Computed values

Task: estimate the optB88-vdW//r2SCAN+rVV10 result for the reaction RuCpEt(CO)2 → Ru(C5H5)Et(CO)* + CO* (RuCpEt(CO)2 = dicarbonyl(cyclopentadienyl)(ethyl)ruthenium) at a full inhibitor layer of bis(dimethylamino)dimethylsilane (bound by SiMe2(NMe2)2 → SiC4H12N* + C2H6N*; 1.1 per nm²), less one molecule per cell, on bare TiN(100) (1.78 nm² cell) (remark: not checked against measurements; an unconfirmed saddle; other bonds change too).
Answer: transition-state energy (relative to the separated reactants) -0.63 eV, activation barrier (from the adsorbed state) 0.45 eV and shift of the transition-state energy by the inhibitor (inhibited less uninhibited surface, each at its best site) -0.13 eV

Q: What does optB88-vdW//r2SCAN+rVV10 give for the reaction Ru(EtCp)2 → C14H17Ru* + H* (by C-H scission, with the H going to the surface's O; Ru(EtCp)2 = bis(ethylcyclopentadienyl)ruthenium) at a full inhibitor layer of (dimethylamino)trimethylsilane (bound by SiMe3(NMe2) → SiC3H9* + C2H6N*; 1.1 per nm²) on ruthenium (0001) surface with an ordered (2×2) oxygen adlayer in hcp hollows at 1/4 monolayer coverage (A = 1.76 nm² per cell) (remark: not checked against measurements; from a constrained structure, not a true saddle; the inhibitors move aside, over an unknown barrier)?
A: The transition-state energy (relative to the separated reactants) is 1.34 eV, the activation barrier (from the adsorbed state) is 2.51 eV and the shift of the transition-state energy by the inhibitor (inhibited less uninhibited surface, each at its best site) is 2.05 eV.

Task: estimate the optB88-vdW//r2SCAN+rVV10 result for the reaction [C6H5N]H* + Mo(NtBu)2(NMe2)2 → [C6H5N]Mo(NtBu)2(NMe2)* + HNMe2 (Mo(NtBu)2(NMe2)2 = bis(tert-butylimido)bis(dimethylamido)molybdenum) at a full inhibitor layer of aniline (bound by aniline → C6H6N* + ½ H2; 2.7 per nm²) on bare W(110) (1.48 nm² cell) (remark: not checked against measurements; from a constrained structure, not a true saddle).
Answer: transition-state energy (relative to the separated reactants) 0.14 eV and activation barrier (from the adsorbed state) 1.42 eV

Q: What does rev-vdW-DF2//r2SCAN+rVV10 give for the reaction [C4H9S]* + MoCl5 → Cl* + [C4H9S]MoCl4* at a full inhibitor layer of butanethiol (bound by BuSH → C4H9S* + ½ H2; 5.0 per nm²), less one molecule per cell, on Mo(110), with half a layer of O in threefold hollows (2×1) (1.82 nm² cell) (remark: not checked against measurements; the reference layer relaxed to a lower form; the top may be a constrained point on the way into the layer)?
A: The transition-state energy (relative to the separated reactants) is -0.95 eV.

Q: What does r2SCAN+rVV10 give for the reaction [C7H8N]* + HfCl4 → Cl* + [C7H8N]HfCl3 at a full inhibitor layer of p-toluidine (bound by toluidine + OH* → C7H8N* + H2O; 4.2 per nm²) on amorphous HfO2 with 6.7 OH per nm² (1.19 nm² cell) (remark: not checked against measurements; an unconfirmed saddle; one patch of a glass that a learned potential made)?
A: The transition-state energy (relative to the separated reactants) is 0.79 eV and the activation barrier (from the adsorbed state) is 1.17 eV.

Q: What does r2SCAN+rVV10 give for the reaction HfCp(NMe2)3 → C11H22HfN3* + H* (by C-H scission; HfCp(NMe2)3 = (cyclopentadienyl)tris(dimethylamido)hafnium) at a full inhibitor layer of butanoic acid (bound by nPrCOOH → C4H7O2* + ½ H2; 6.1 per nm²), less one molecule per cell, on bare copper(111) (A = 1.48 nm² per cell) (remark: not checked against measurements; a higher saddle may lie on the way; an unconfirmed saddle; the inhibitors move aside, over an unknown barrier)?
A: The transition-state energy (relative to the separated reactants) is 2.11 eV, the activation barrier (from the adsorbed state) is 2.72 eV and the shift of the transition-state energy by the inhibitor (inhibited less uninhibited surface, each at its best site) is 2.76 eV.

Task: estimate the optB88-vdW//r2SCAN+rVV10 result for the reaction [C7H5O2]* + HfCl4 → Cl* + [C7H5O2]HfCl3 at a full inhibitor layer of benzoic acid (bound by PhCOOH + OH* → C7H5O2* + H2O; 3.4 per nm²) on amorphous SiO₂ with 4.1 OH/nm² (A = 1.45 nm² per cell) (remark: not checked against measurements; an unconfirmed saddle; one patch of a glass that a learned potential made; the slab has a lower form).
Answer: transition-state energy (relative to the separated reactants) 0.11 eV and activation barrier (from the adsorbed state) 1.16 eV